When a pair made of an Al vacancy and a Ga substitutional on Al (V_Al–Ga_Al) in aluminium nitride (charge -2, spin 1/2, about Cs symmetry, nucleus: Al with 4 N at 1.88 to 1.90 Å, 4.6 Å from the atom with the most spin, mean of 2 alike) is calculated with DD-PBE0 on HSE06 geometries (remark: the isotropic part lacks core polarization), the isotropic component of the aluminum-27 hyperfine interaction is 1.19 MHz and the ²⁷Al anisotropic hyperfine constant b (A∥ = a + 2b) is 1.07 MHz.